Calculated properties

Q: What does DD-PBE0 on HSE06 geometries give for a silicon self-interstitial (Siᵢ) in 3C-silicon carbide (3C polytype, charge +2, spin 1, about C3v symmetry, nucleus: C with 4 Si at 1.87 to 1.91 Å, 4.73 Å from the atom with the most spin, mean of 3 alike) (remark: the ground state is unsure; the cell is far too small for this state)?
A: The isotropic ¹³C hyperfine coupling constant is 10.2 MHz, the ¹³C anisotropic hyperfine parameter b (A∥ = a + 2b) is 0.04 MHz and the site spin magnetisation (Voronoi-cell integration) is 0.006 electrons.

Q: What does PBEsol on HSE06 geometries give for the beryllium–beryllium complex (Be_C–Be_C) in cubic diamond (carbon) (charge +1, spin 1/2, about Cs symmetry, nucleus: C with 3 C at 1.50 to 1.57 Å and 1 Be at 1.60 Å, 4.06 Å from the atom with the most spin)?
A: The isotropic ¹³C hyperfine coupling constant is 19.6 MHz, the ¹³C anisotropic hyperfine parameter b (A∥ = a + 2b) is 9.71 MHz and the site spin magnetisation (Voronoi-cell integration) is 0.073 electrons.